Calculated properties

[a mean-field microkinetic model on rev-vdW-DF2 (worse than guessing on published processes)] Rh(acac)(cod)–purge–H2O–purge sequence for thermal ALD of Rh on Rh(211), doses: 10 Pa for 2 s then 100 Pa for 10 s, with 5 s purges, acac: acetylacetonate, cod: 1,5-cyclooctadiene (remark: this model missed its lab check; every site acts as a step edge in the model; the precursor already loosens a ligand as it lands; the model has no sink for the precursor's carbon, so any that stays limits growth; no growth of Rh, with solid C favoured; that may be false, as this functional puts deposition too far uphill): net Rh GPC at 100 °C = 0.00 atoms/nm²